{"formula": "In3GaSe3S", "sg": "P3m1", "case": "+1.5% biaxial strain in the (0001) plane", "xc": "LDA", "volume [Å³/atom]": 26.7}